Crystal & Space group & Method & Remark & Mixing energy relative to HgSe and HgTe in the Pnma structure [meV per atom] \\
\hline
orthorhombic ordered HgTe$_{0.5}$Se$_{0.5}$ & Pmn2$_{1}$, no. 31 & LDA (VWN) & doubtful: it includes the strain energy of another functional's geometry & 8.574 \\